Simulation summary

| compound | symmetry | theory | calculated band gap [eV] |
|---|---|---|---|
| Ca2Pd3In | R-3m | HSEsol | 0.00 |